Calculated properties

[r2SCAN+SOC] Ti5Mo in P-1: density of electronic states g(E) within roughly 0.2 eV on either side of the Fermi level = 1.129 states/eV per atom
[LDA] Sr2Y2O5 in C2/m (remark: doubtful: it includes the strain energy of another functional's geometry): ΔEf = -3.51 eV per atom
[PBEsol] intermetallic TiRuRhAl(110) slab in F-43m, No. 216, t_film = 10.6 Å: density of electronic states g(E) within roughly 0.2 eV on either side of the Fermi level = 0.515 states/eV per atom
[HSE06] Pb4SnS5 (lead tin sulfide) in I4/m, No. 87, (110)-oriented surface, t_film = 19.7 Å: electron affinity χ = 3.36 eV
[HSE06] intermetallic SrAg2Zn in R-3m, No. 166: density of electronic states g(E) within roughly 0.4 eV on either side of the Fermi level = 0.361 states/eV per atom
[LDA] Cs2SnCl2I2 in I4/mmm, No. 139: average volume per atom = 38.7 A^3/atom
[HSE06] Zr2N2Se in P63/mmc, No. 194, substitutional Si impurity at the N site, 1 of 16 replaced: theoretical largest spacing between adjacent energy levels near the Fermi level = 0.514 eV, theoretical gap between the highest occupied and lowest unoccupied levels = 0.132 eV, largest local magnetic moment (spin contribution) = 0.144 μ_B
[MS-B86bl] SrScSb (strontium scandium antimonide) in P4/nmm, No. 129, neutral antisite Sc on the Sb sublattice, 24 atoms per supercell: density of electronic states g(E) within roughly 0.4 eV on either side of the Fermi level = 1.082 states/eV per atom
[PBEsol] MgAg3 in P63/mmc, (0001) surface, 4.7 Å film (remark: doubtful): work function = 4.15 eV
[PBEsol] SrLaCu2Sb2 (strontium lanthanum copper antimonide) in P-3m1, No. 164, (11-20)-oriented surface, t_film = 8.8 Å: work function = 3.33 eV
[HSE06] InAl2As3 in Cc: closest atom–atom distance = 2.449 Å
[HISS] AlB2-type TaB2(10-11) slab, t_film = 16.6 Å: theoretical band gap Eg = 0.00 eV; vs experiment: bulk TaB2 (P6/mmm): band gap = 0 eV (metallic, no gap)